Computed values

formula & space group & case & theory & remark & highest zone-center phonon [cm⁻¹] \\
\hline
monoclinic BaGeAs2O8 & C2/m, no. 12 & +0.5% biaxial strain in the (001) plane & PBEsol & without LO-TO splitting & 894 \\
AuCd-type MoPt & - & - & HSE06 & without LO-TO splitting & 230 \\